Computed values

SevenNet-0+D3(BJ) (machine-learned potential) gives WSeTe (P63mc) (-1.5% biaxial strain in the (0001) plane) an energy relative to the unstrained cell of 5.462 meV/atom and a mean in-plane stress, positive in tension of -2.646 GPa. GGA-PBEsol gives D03 Fe<sub>3</sub>Ni (at a pressure of 12 GPa) (remark: doubtful) a density of states within about 0.2 eV of the Fermi level of 1.300 states/eV per atom.